Q: What does r2SCAN+rVV10 give for K2OsI6 in P21/c?
A: The mass per unit volume is 5.10 g cm⁻³ and the cohesive energy per atom is 2.83 eV per atom.

Q: What does r2SCAN meta-GGA give for K2ReCl4F2 in I4/mmm?
A: The E_f is -1.95 eV per atom.

Task: estimate the DFT (PBE) result for wurtzite SiC.
Answer: mass per unit volume 3.17 g cm⁻³, energy relative to competing phases -200 meV atom⁻¹ and cohesive energy per atom 6.41 eV per atom
Experimentally, SiC (P63mc) has a density of 3.2 g/cm³ (2H wurtzite, single crystal, X-ray density, X-ray diffraction). Experimentally, SiC (β (cubic), F-43m) has a cohesive energy of 6.34 eV per atom.

Q: What does r2SCAN+rVV10 give for wurtz-stannite Cu2MgSiSe4?
A: The E_f is -0.63 eV per atom.